DFT results

In2Zn3Se6 (R3), +2.25% [11-20] uniaxial strain, lateral dimensions fixed by HSE -> mean electron effective mass 0.15 electron masses
C3H12BN (R3m), 3 GPa by SCAN+rVV10 -> mean electron effective mass 1.39 electron masses
AlPS2Se2 (P1) by PBEsol+D3(BJ) -> mean electron effective mass 0.83 electron masses
Li3PO4 (I-42m) by AM05 -> mean electron effective mass 0.63 electron masses
CBr3F (Pnma), 4.5 GPa by r²SCAN+D3(BJ) (remark: doubtful) -> mean electron effective mass 2.83 electron masses
C2H8N4O3 (P21/c), at 1 GPa by vdW-DF-C09 -> mean electron effective mass 2.73 electron masses
ZnHgPb2Se4 (Pm) by GGA-PBEsol -> mean electron effective mass 0.46 electron masses
C8H18N4O6 (P2_1/c), 0.5 GPa by HSE06+D3(BJ) -> mean electron effective mass 4.05 electron masses